When the reaction cyclo[C(CHCH)CHCHCHCHCH]* → cyclo[C(CHCH)CCHCHCHCH]* + H* on Ru(10-15) is calculated with RPBE//rev-vdW-DF2, the activation barrier relative to the adsorbed reactant is 0.96 eV.
We ran rev-vdW-DF2 on the reaction CH3CH2C(O)CHCHCHCHCH* → CH3CH2C(O)CHCHCCHCH* + H* on Mo(110) (remark: this method missed its lab check) and found that its activation barrier relative to the adsorbed reactant is 0.40 eV.